Calculated properties

crystal	system	functional	lattice thermal conductivity along the c axis at 300 K (BTE, HSE06) [W/mK]
orthorhombic calcium hafnium oxide	temperature: 300	hybrid DFT (HSE06)	5.15